* RbYTe2 (space group P63/mmc), (10-11) surface: r²SCAN+rVV10 E_surf 0.53 J/m2
* double perovskite LiBa2ReO6 (space group Fm-3m): r2SCAN meta-GGA formation enthalpy -2.60 eV per atom
* Co2Mn3O8 (space group Pmn2_1): r2SCAN meta-GGA density ρ 5.29 g cm⁻³, energy above the lowest-energy combination of other phases -7 meV atom⁻¹, energy of cohesion 5.03 eV per atom; vs experimental value: density = 5.13 g/cm³ (orthorhombic)
* ScFe15Pt40(010) surface (space group P1): r2SCAN meta-GGA E_surf 1.98 J/m2
* LiZn2AlSe4(101) surface (space group I-42m): r2SCAN meta-GGA E_surf 0.51 J/m2
* ZrSi2 (space group Cmcm): r²SCAN, with faces that a learned potential relaxed and DFT didn't formation energy of a 5 nm nanoparticle from MLIP-relaxed slabs (no DFT relaxation) -0.411 eV per atom
* CuGa3As2Te2(114) surface (space group P-4m2): r2SCAN meta-GGA r2SCAN molecular adsorption energy of CH4 -0.09 eV
* Nb4Al2C(111) surface (space group Fd-3m): r2SCAN meta-GGA E_surf 2.12 J/m2
* Ba5In2Sb6(041) surface (space group Pbam): r2SCAN meta-GGA (remark: on (041), N next to Ba, H to Ba and Sb) DFT-r2SCAN reaction barrier for NH3 dissociation from the adsorbed molecular precursor 1.15 eV, ΔE‡_diss from NH3(g) (r²SCAN) 0.37 eV, NH3 dissociation TS energy (r2SCAN) 0.367 eV
* ZnGeO3 (space group Pnma): G0W0 from r²SCAN, before the exciton one-shot GW bandgap before subtracting the exciton binding energy 4.45 eV
* Cd2ZnS3 (space group Imm2): r²SCAN+rVV10 volume 23.0 Å³/atom
* KSrBi2O6 (space group I-42m): r2SCAN meta-GGA rigidity modulus 64 GPa, modulus of elasticity 163 GPa